DFT results

When MgPt₃(SO₄)₆ (space group R3) is calculated with r2SCAN and HSE06, the maximum polar-mode LO frequency ω_LO is 1316 cm⁻¹.